According to DFT-PBE, Ga_Ge in PtGe2 (Pnnm) (doped with 6.25% gallium and biaxially strained by +1% in the (100) plane) has an electronic density of states near the Fermi level (within about 0.4 eV) of 0.424 states/eV per atom. According to DFT (LDA), Cl_C (site 2 of 3) in Zr2W2C3 (R3m) (site fraction 1/12) has an electronic density of states near the Fermi level (within about 0.4 eV) of 0.389 states/eV per atom. At the DFT (LDA) level, FeNi5Ga2N2 (I4/mmm) shows an electronic density of states near the Fermi level (within about 0.4 eV) of 0.559 states/eV per atom, a spin polarization near the Fermi level of -6.28 % and a largest on-site spin moment of 1.830 μ_B. At the DFT (r2SCAN) level, CuGaAl4O8 (F-43m) shows an electronic density of states near the Fermi level (within about 0.4 eV) of 0.037 states/eV per atom. At the DFT (LDA) level, SrCaNbTiO6 (Pmmm) shows an electronic density of states near the Fermi level (within about 0.4 eV) of 0.201 states/eV per atom. According to DFT-PBEsol, Au_Ru (next to 6 Pt and 6 Ru) in Ru2Pt (R32) (site fraction 1/16) has an electronic density of states near the Fermi level (within about 0.4 eV) of 1.164 states/eV per atom. At the DFT (r2SCAN) level, Ag2Cr3SeS5Te (P3) shows an electronic density of states near the Fermi level (within about 0.4 eV) of 0.330 states/eV per atom, a spin polarization near the Fermi level of 66.25 % and a largest on-site spin moment of 0.857 μ_B. According to DFT-PBEsol, Ge substituting for Si in 1H-CaAlSi (P-6m2) (1 in 8) has an electronic density of states near the Fermi level (within about 0.4 eV) of 0.356 states/eV per atom. At the DFT-PBE level, Fe_Co in YCoGa5 (P4/mmm) (site fraction 1/4) shows an electronic density of states near the Fermi level (within about 0.4 eV) of 0.361 states/eV per atom. At the vdW-DF-cx level, CaZn3Cu2 (P6/mmm) shows an electronic density of states near the Fermi level (within about 0.4 eV) of 0.424 states/eV per atom. At the DFT (r2SCAN) level, Mo_Hf^{0} in HfZrWMo3 (R3m) (cell size N_atoms = 24) shows an electronic density of states near the Fermi level (within about 0.4 eV) of 0.546 states/eV per atom. At the DFT-PBEsol level, a neutral Si-on-Ge antisite in Ni4GeSi3 (Pm) (32-atom cell) shows an electronic density of states near the Fermi level (within about 0.4 eV) of 0.304 states/eV per atom.